Simulation summary

film of Co(0001) on ZrO2(−111) (baddeleyite structure)
functional: r2SCAN+rVV10
remark: this method failed a lab check: a work of adhesion's change between two substrates
work of separation W_sep: 1.41 J m-2
effective work of adhesion min(W_sep, 2γ_metal): 1.41 J m-2
θ_c: 117 °
measured: Co on ZrO2: work of adhesion 0.95 J/m² (liquid metal)